crystal  case  method  remark  EB, positive when bound, relative to interstitial H 4.9 Å deep in amorphous InGa₃Zn₂O₈, EF = E_VBM of amorphous InGa₃Zn₂O₈ [eV]  binding energy (positive if bound) relative to interstitial H 4.9 Å into the amorphous InGa₃Zn₂O₈, Fermi level at mid-gap of amorphous InGa₃Zn₂O₈ [eV]  EB, positive when bound, relative to interstitial H 4.9 Å deep in amorphous InGa₃Zn₂O₈, EF = E_CBM of amorphous InGa₃Zn₂O₈ [eV]
C_O + H near the interface of amorphous HfO₂ on amorphous InGa₃Zn₂O₈  6.8 Å into the a-InGa₃Zn₂O₈ from interface 2  r2SCAN  one site in one model; the defect moves or rebonds away from this site; an unsure charge correction; the passivant doesn't stay bonded at the defect; includes a wider rearrangement of the stack; not checked against measurements  -0.47  -0.47  -0.47